| formula | space group | theory | highest zone-centre vibration of the computed cell [cm⁻¹] |
|---|---|---|---|
| WPt4 | I4/m | MACE-MPA-0 (machine-learned potential) | 157.4 |
| GaAl3As3Sb | R3m | HSE06 | 379.2 |
| AgHg2GaS4 | I-42m | optPBE-vdW | 307.6 |
| ScNbMoGa | Cmm2 | PET-OMAD-S (machine-learned potential) | 257.4 |
| In5GaP2Sb4 | Cm | r²SCAN | 313.2 |
| MoOBr4 | P1 | HSE06+D3(BJ) | 1018 |
| AlSeCl | P-1 | LDA | 544.2 |
| HfSe2 | Fddd | PET-OMat-S (machine-learned potential) | 236.2 |